Simulation summary

[r2SCAN+rVV10] NbRu4Mo (space group P-6m2) (remark: doubtful: the average over energy may be far from the value at the Fermi level itself, and can even change the other way): near-Fermi-level density of states (DOS, window half-width ≈ 0.2 eV) = 0.412 states/eV per atom